crystal & system & theory & d_NN(C–Ge) at q = +1 [angstrom] & d_NN(C–Ge) at q = 0 [angstrom] & d_NN(C–Ge) at q = -1 [angstrom] \\
\hline
Ge & interstitial C atom (Cᵢ) & HSE & 1.87 & 1.86 & 1.90 \\